Calculations on single Ti atom on free-standing monolayer 1H-WSe₂ with one Se of the top layer substituted by O with RPBE on r²SCAN+rVV10 geometries (remark: not checked against measurements; a trap on the path costs more to leave; from below, a trap on the path costs more to leave; assumes that the spin changes freely) yield a barrier to pass through the sheet from where it lands (from above) of 2.28 eV and a barrier to pass through the sheet from where it lands (from below) of 1.17 eV.
With HSE06 + Boltzmann transport with a constant mean free path, we obtain for Ca₂Ag₇ (Cmcm, No. 63) (relaxed using the r2SCAN functional, b the shortest axis and c the longest) (remark: the same calculation in r2SCAN missed its lab check) an apparent carrier density from the size of the mean Hall coefficient at 295 K of 2.02 ×10²² cm⁻³ and a Hall mobility at 295 K per nm of mean free path of 1.91 cm²/(V s).
With DD-r²SCAN, we obtain for Ir on the Hf site in monoclinic HfO₂ (M_tot = 1 μ_B at q = 0, M_tot = 0 μ_B at q = -1) (remark: the host also self-traps holes; such barriers missed their lab check, and real ones can be far lower) a Marcus capture barrier (hole capture at charge -1) of 1.31 eV.
With ωB97X-D3(BJ), we obtain for the gas-phase reaction CoCp(CO)2 + SiH(NH2)3 → CoH(CO)2 + Si(NH2)3(cyclo[CHCHCHCHCH]) (second reactant: a molecular model of a hydride on nitride; surface modeled: silicon nitride) (remark: another of the model's groups binds in the highest saddle, which may lie too low) an activation entropy at 298 K and 1 bar (from separated reactants, triplet path) of -176.3 J/(mol K) and a zero-point contribution to the activation enthalpy (from separated reactants, triplet path) of -2.1 kJ/mol.
With r²SCAN, we obtain for an O atom (neighbours Ga at 1.87 Å (which has 5 O), Zn at 2.03 Å (4 O), In at 2.13 Å (5 O); 3.3 Å from the defect) at an O vacancy (charge +1; the missing O was bonded to 3 In and 1 Zn; nearest metals In at 2.1 Å, In at 2.3 Å, In at 2.4 Å, Zn at 2.4 Å and Zn at 3.0 Å) in glassy InGaZnO₄ (remark: a learned potential made the glass; it may ionize in a larger cell; this form is never the stable one in HSE06) a net s spin on the atom (in its PAW sphere) of 0.005 electrons and a net p spin on the atom (in its PAW sphere) of 0.055 electrons.
Calculations on a C atom (in C3H9Si; bonded to 3 H and Si; one of 3 alike) of the adsorbed product of the step SiMe3(NMe2) → SiMe3* + NMe2* on clean Pd(111) (adsorbed at an areal density of 0.95/nm²) with RPBE ΔSCF on r²SCAN+rVV10 geometries (remark: not checked against measurements; the product may have lower forms) yield a core-level C 1s binding-energy shift (relative to C bonded to 3 H and Si in gaseous SiMe3(NMe2), after adding the adsorbate-free surface's work function) of -1.19 eV.
Calculations on the c-C5* → CCCCC* step on the Mo (110) facet (ring-C5: a ring of bare carbon atoms) with rev-vdW-DF2 yield a C-C distance in the transition state (breaking bond) of 1.94 Å, a magnitude of the transition state's imaginary frequency (rigid slab) of 512 cm-1, a net Bader charge on the adsorbate in the transition state of -2.57 e and a zero-point correction to the forward barrier of -0.04 eV.
With rev-vdW-DF2//r²SCAN+rVV10, we obtain for the reaction H* + H* → H2(g) (recombinative desorption) at the two atoms of one dimer (Si-H and Si-H) on otherwise clean Si(001)-2×1 with one Ga atom in the nearest like top site not bonded to the site (surface cell area 2.36 nm²) (remark: r2SCAN+rVV10 missed its lab check on barriers) an activation barrier of 2.40 eV and a reverse barrier (from the adsorbed products) of 0.63 eV.
With RPBE ΔSCF on r²SCAN+rVV10 geometries, we obtain for a Cl atom (bonded to Ir of the surface) of reacted SiMe3Cl (split into C3H9Si (on O) and Cl (on Ir)) on O-covered Ir(111) (0.25 ML, fcc sites, 2×2) (adsorbed at an areal density of 0.98/nm²) (remark: not checked against measurements; other products may be lower) a core-level Cl 2p3/2 binding-energy shift (relative to Cl bonded to Si in gaseous SiMe3Cl, after adding the adsorbate-free surface's work function) of -2.62 eV.
Calculations on the wet-etch step in which H₃PO₄ in water breaks the Zr-O bond of the ZrO₂ cluster model Zr(OH)₃-OZr(OH)₃ (plus 3 explicit H2O, etchant conc. 1 M, route beginning with attachment of the incoming group to the metal) with PBE0-D3(BJ)/SMD//B3LYP-D4 (remark: this method missed its lab check; the metal has fewer neighbors than in many solids, so may react far more easily than its film; the metal may hold too few waters; ωB97M-V's barriers on metals are below measured ones; forms with a further bridge, which can be much lower, were left out) yield a Gibbs energy barrier at 25 °C (largest rise from the reactants or any minimum reached first) of 56.8 kJ/mol and a log10 of the Eyring rate per bond in s⁻¹ (25 °C, 1 mol/L of etchant) of 2.8.
With r²SCAN + Boltzmann transport with a constant mean free path, we obtain for Li₄Ba₃Sb₄ (Immm, No. 71) (r²SCAN geometry, a < b < c setting) (remark: this method missed its lab check; without dispersion, so weakly bound layers or chains may lie too far apart; its Fermi surface is small, so slight doping could change this greatly; it has a gap, or nearly one, in some functional, so may be no metal; so anisotropic that a polycrystal's value can lie far from the mean; numerically unsure, as it hardly conducts in one direction) an apparent carrier density from the size of the mean Hall coefficient at 295 K of 0.0115 ×10²² cm⁻³.
With DD-PBE0 on r²SCAN+rVV10 geometries, we obtain for TiO₂ (rutile phase, 8-f.u. supercell, 5 Ti replaced with Hf) (one quasi-random cell, stress-free, space group Imm2) (remark: not checked against measurements) a calculated band gap of 4.30 eV.